Simulation summary

formula & symmetry & system & functional & remark & electronic DOS in a window of about ±0.4 eV centered on the Fermi energy [states/eV per atom] \\
\hline
ScB$_5$N$_6$ & P$\bar{6}$m2, #187 & - & LAK & - & 0.111 \\
CuSe2 & Pa-3 & - & DFT-PBE & - & 0.570 \\
TaVO$_5$ & Cmmm, #65 & - & DFT-PBEsol & - & 0.158 \\
Pt$_3$Cu$_4$Al$_5$ & Cmm2, #35 & - & DFT (LDA) & - & 0.330 \\
Nb2Mo2S5Se3 & P3m1 & - & PBE+D3(BJ) & doubtful & 0.373 \\
TaSn$_4$S$_{10}$ & P$\bar{3}$m1, #164 & -1.6% strain applied along the [1$\bar{1}$00] axis & DFT-r2SCAN & - & 0.155 \\
TiTaNbCo$_9$ & P4mm, #99 & - & SCAN & - & 0.806 \\
PbZn2 & P63/mmc & - & DFT-PBE & doubtful & 0.309 \\